Computed values

We ran DFT (r2SCAN) on Ta4ZnAlC2 (tantalum zinc aluminum carbide) (space group P-6m2) and found that its rigidity modulus is 113 GPa, its E-modulus is 285 GPa, its Poisson ratio is 0.26, its density is 12.2 g/cm^3, its hydrostatic bulk modulus is 199 GPa and its universal elastic anisotropy (AU) is 0.05. We ran DFT (r2SCAN) on Th2CmO6 (space group P-3m1) and found that its ΔEf with SOC is -3.805 eV/atom and its D(EF) with spin-orbit interaction is 0.19 per eV per atom. We ran DFT (r2SCAN) on Hf3GaC (hafnium gallium carbide) (space group Cmcm) and found that its nearest-neighbour Hf–C distance is 2.27 angstrom and its nearest-neighbour Hf–Ga distance is 2.83 angstrom. We ran r2SCAN+rVV10 on CsHgPuTe3 (cesium mercury plutonium telluride) (space group P2_1/m) and found that its magnetic moment per atom is 0.00 μB per atom.